crystal; symmetry; theory; remark; formation enthalpy [eV/atom]
Ir₇CoGe₈; R3, rhombohedral; r2SCAN meta-GGA; -; -0.13
Ni₆Rh₆Ir₂WMo; I4̄2m, tetragonal; HSE06 hybrid DFT; doubtful: the cell isn't fully relaxed; -0.06
Al₂IrHf; Cmcm, orthorhombic; rev-vdW-DF2; doubtful: it includes the strain energy of another functional's geometry; -0.78
zirconium tritelluride; P2₁/m, monoclinic; SCAN+rVV10; doubtful: it includes the strain energy of another functional's geometry; -0.78
Ru₂SrBaO₆; I4̄2m, tetragonal; MACE-MPA-0 (machine-learned potential); -; -1.88
Ir₃Co₅Ru₄; C2, monoclinic; r²SCAN+rVV10; doubtful: it includes the strain energy of another functional's geometry; 0.18
InLa₈Mg₂; C2/m, monoclinic; r²SCAN+SOC; doubtful: it includes the strain energy of another functional's geometry; -0.17
VMgO₃; Cmcm, orthorhombic; HSE06 hybrid DFT; -; -2.79